First-principles data

Crystal & Case & Functional & Remark & Result \\
\hline
vacant O site near the boundary between non-crystalline HfO₂ and non-crystalline Al₂O₃ & 5.0 Å into the amorphous Al2O3 from interface 1, at a site bonded to 3 Al & TASK & one site in one model; a metastable level in HSE06; includes a wider rearrangement of the stack; a lower state of another sort isn't counted; not converged with the cell's size; an unsure charge correction; a lower structure may be missing; the same calculation in HSE06 missed its lab check & +2/+1 CTL referenced to the VBM of amorphous HfO₂ 3.32 eV \\
O vacancy decorated with 2 H atoms near the amorphous HfO₂/amorphous SiO₂ interface & 5.5 Å into the amorphous SiO2 from interface 1 & DFT (r2SCAN) & one site in one model; one charge is only metastable; the same calculation in HSE06 missed its lab check & +1/0 CTL referenced to the VBM of amorphous HfO₂ -0.21 eV \\